Computed values

Compound; Space group; Method; Result
monoclinic C₅H₈Se₃; C2/c; rVV10; electron effective mass 1.90 m_e
monoclinic Hg₃SeTe₂; Cc; DFT (PBEsol); volume 32.6 Å³/atom